Formula & Case & Theory & Remark & Result \\
\hline
H-passivated Si(100)-2×1 surface made up of H–Si–Si–H dimers & band of the C-C stretch of CH3 bonded to C (the lower in wavenumber of 2 such; 2 modes per cell) at the reacting site after the step Si-H* + Ir(acac)3 → Si-Ir(acac)2* + Hacac, computational cell 1.2 nm² in area & r²SCAN+rVV10 & the product may have lower forms & mean bond length ⟨r⟩ of the stretching bonds 1.499 Å; k$_∥$ (Cartesian, interatomic, along the bond) 19.4 eV/Å²; contrib. of named motion to band 67 % \\
hydroxylated α-Al$_2$O$_3$(0001) surface with 15.3 bridging OH groups per nm² & band of the antisymmetric Al-O stretch of OH bonded to two Al (one mode per cell) at the reacting site after the step O-H* + O-HfCl3* → (O)2HfCl2* + HCl (earlier: HfCl4 binds at O-H and loses Cl as HCl), computational cell 1.4 nm² in area & r²SCAN+rVV10 & the product may have lower forms & mean bond length ⟨r⟩ of the stretching bonds 1.833 Å; k$_∥$ (Cartesian, interatomic, along the bond) 9.4 eV/Å² \\
α-cristobalite SiO$_2$(101) surface with 4.9 single silanol groups per nm² & band of the Si-O stretch of O bonded to Mo and Si (mixed with the Mo-O stretch of O bonded to Mo and Si; one mode per cell) at the reacting site after the step O-MoOCl3* + NH3 → O-MoOCl2(NH2)* + HCl (earlier: MoOCl4 binds at O-H and loses Cl as HCl), computational cell 1.6 nm² in area & r²SCAN+rVV10 & the product may have lower forms & mean bond length ⟨r⟩ of the stretching bonds 1.622 Å; k$_∥$ (Cartesian, interatomic, along the bond) 21.6 eV/Å²; contrib. of named motion to band 48 % \\
bare Ru(0001) & band of the symmetric W-C stretch of C bonded to O and W (one mode per cell) at the reacting site after the step W(CO)6 → W(CO)5* + CO*, 1.0 nm² cell & rev-vdW-DF2 & the product may have lower forms & mean bond length ⟨r⟩ of the stretching bonds 2.037 Å \\
amorphous InGaZnO$_4$ with 6.9 OH/nm² & band of the O-H stretch of hydrogen-bonded OH bonded to two Zn (one mode per cell) at the reacting site before the step O-H* + O-AlMe2* → (O)2AlMe* + CH4 (earlier: AlMe3 monomer binds at O-H and loses Me as CH4), computational cell 1.2 nm² in area & rev-vdW-DF2 & one small patch, and a learned potential made the glass & mean bond length ⟨r⟩ of the stretching bonds 0.990 Å \\
hydroxylated m-HfO$_2$($\bar{1}$11) with 2.3 terminal and 2.3 bridging OH groups per nm² & band of the antisymmetric C-H stretch of CH3 bonded to C (2 modes per cell) at the reacting site after the step O-H* + Si(nPr)Cl3 → O-Si(nPr)Cl2* + HCl, computational cell 1.3 nm² in area & PBEsol & the product may have lower forms & mean bond length ⟨r⟩ of the stretching bonds 1.104 Å \\
TiN(111) capped by a complete O layer occupying the sites the next N layer would take, one O in three bearing H & band of the antisymmetric Mo-O stretch of O bonded to Mo (one mode per cell) at the reacting site after the step O-H* + MoO2Cl2 → O-MoO2Cl* + HCl, computational cell 0.9 nm² in area & PBEsol & an idealized termination; the product may have lower forms & mean bond length ⟨r⟩ of the stretching bonds 1.711 Å \\
clean Si0.75Ge0.25(001)-2×1 & band of the Si-Si stretch of SiH bonded to two Cl and Si (mixed with the symmetric Si-Cl stretch of Cl bonded to Si; motion of the slab's own bonds; one mode per cell) at the reacting site after the step SiH2Cl2(g) → SiHCl2* + H* (at the two atoms of one dimer (bare Si and bare Si)), 2.4 nm² cell & rev-vdW-DF2 & the product may have lower forms & mean bond length ⟨r⟩ of the stretching bonds 2.329 Å \\
p(2×2) asymmetric-dimer phase of bare Ge(100) & band of the symmetric N-C stretch of CH3 bonded to N (one mode per cell) at the reacting site after the step SiMe3(NMe2) → SiMe3* + NMe2*, computational cell 1.3 nm² in area & rev-vdW-DF2 & the product may have lower forms & mean bond length ⟨r⟩ of the stretching bonds 1.454 Å \\
β-Si3N4(0001) with 6.0 NH2 and 6.0 NH per nm² & band of the Si-N stretch of NH2 bonded to Si (mixed with the motion of the slab's own bonds; the lower in wavenumber of 2 such; one mode per cell) at the reacting site after the step N-H* + Hf(NMe2)4 → N-Hf(NMe2)3* + HNMe2, 1.5 nm² cell & r²SCAN+rVV10 & the product may have lower forms & mean bond length ⟨r⟩ of the stretching bonds 1.743 Å; k$_∥$ (Cartesian, interatomic, along the bond) 18.5 eV/Å² \\
bare Mo(110) & band of the C-H stretch of CH3 bonded to Mo and Si (the higher in wavenumber of 2 such; 2 modes per cell) at the reacting site before the step Cl* + SiMe3* → SiMe3Cl (earlier: SiMe3Cl dissociates at its bond to Cl), 1.1 nm² cell & rev-vdW-DF2 & - & mean bond length ⟨r⟩ of the stretching bonds 1.103 Å \\
Ir(111), with a quarter layer of O in fcc hollows (2×2) & band of the C-H stretch of CH bonded to two C and Ru (the higher in wavenumber of 2 such; 7 modes per cell) at the reacting site after the step Ru(EtCp)2 → C14H17Ru* + H* (Ru(EtCp)2 dissociates at a C-H bond of an ethyl's CH3), computational cell 1.0 nm² in area & PBEsol & the product may have lower forms & mean bond length ⟨r⟩ of the stretching bonds 1.091 Å \\
bare W(110) & band of the W-O stretch of O bonded to Mo and three W (mixed with the Mo-O stretch of O bonded to Mo and three W; the highest in wavenumber of 3 such; one mode per cell) at the reacting site after the step MoO2Cl* → MoO2* + Cl* (earlier: MoO2Cl2 dissociates at its bond to Cl), 1.1 nm² cell & r²SCAN+rVV10 & other bonds also changed, which the equation doesn't show; the product may have lower forms & mean bond length ⟨r⟩ of the stretching bonds 2.116 Å; k$_∥$ (Cartesian, interatomic, along the bond) 8.3 eV/Å² \\
bare MgO(100) & band of the symmetric Si-C stretch of CH3 bonded to Si (mixed with the Si-C stretch of CH3 bonded to Mg and Si; one mode per cell) at the reacting site after the step SiMe3(NMe2) → SiMe3* + NMe2*, 1.4 nm² cell & HSE06-D3(BJ) & the product may have lower forms & mean bond length ⟨r⟩ of the stretching bonds 1.866 Å \\
bare Cu(111) & band of the C-H stretch of CH3 bonded to N (mixed with the symmetric C-H stretch of CH3 bonded to Si; 2 modes per cell) at the reacting site after the step SiMe3(NMe2) → SiMe3* + NMe2*, 0.9 nm² cell & r²SCAN+rVV10 & the product may have lower forms & mean bond length ⟨r⟩ of the stretching bonds 1.101 Å; k$_∥$ (Cartesian, interatomic, along the bond) 27.4 eV/Å² \\
hydroxylated hexagonal La2O3(0001), with 10.0 OH per nm² & band of the symmetric La-O stretch of OH bonded to Hf and two La (mixed with the skeletal bend at Hf bonded to three Cl and three O; one mode per cell) at the reacting site before the step O-HfCl3* + H2O → O-HfCl2(OH)* + HCl (earlier: HfCl4 binds at O-H and loses Cl as HCl), 1.2 nm² cell & PBEsol & one of several forms of this termination & mean bond length ⟨r⟩ of the stretching bonds 2.500 Å \\